Compound	Space group	Theory	Remark	Energy of mixing from Ba2NiSbO6 and Sr2NiSbO6 in the Fm-3m structure [meV/atom]
BaNiO6SbSr	F-43m	PET-OMAD-S (machine-learned potential)	doubtful: the cell and its end members may not have kept one structure	7.407